According to optB88-vdW, monoclinic C₂₆H₂₀N₂O₄Te₄ in C2/c, #15 has a directionally averaged hole effective mass (harmonic mean) of 6.439 mₑ.

According to DFT-r2SCAN, orthorhombic RbScGaF₇ in Imma, #74 (remark: doubtful) has a directionally averaged hole effective mass (harmonic mean) of 7.305 mₑ.

At the r2SCAN+D3(BJ) level, C2H8CdI2N4O2 in P21/c (remark: doubtful) shows a directionally averaged hole effective mass (harmonic mean) of 2.276 mₑ.

At the r2SCAN+rVV10 level, tetragonal Li₂GeCl₄ in I4/mmm, #139 (fixed Li₂GeBr₄ cell) shows a directionally averaged hole effective mass (harmonic mean) of 0.288 mₑ.

At the DFT-PBEsol level, orthorhombic CuC₂N₃ in Pnma, #62 (at a pressure of 4 GPa) (remark: doubtful) shows a directionally averaged hole effective mass (harmonic mean) of 5.221 mₑ.

At the EV93 level, orthorhombic Cs₂SnBrCl₃I₂ in Amm2, #38 (remark: doubtful) shows a directionally averaged hole effective mass (harmonic mean) of 1.089 mₑ.

At the r2SCAN+D4 level, triclinic C₂H₈ClN₅O in P-1, #2 (uniaxial [001] strain of -4.5%, laterally clamped) shows a directionally averaged hole effective mass (harmonic mean) of 3.983 mₑ, a strain energy per atom of 3.425 meV atom⁻¹ and a σ (uniaxial, tension positive) of -2.850 GPa.

According to DFT (LDA), tetragonal Tl₂NbO₃F in I4mm, #107 (remark: doubtful: it relaxed to a cell whose proportions differ from the given one's by over 8%) has a directionally averaged hole effective mass (harmonic mean) of 0.781 mₑ.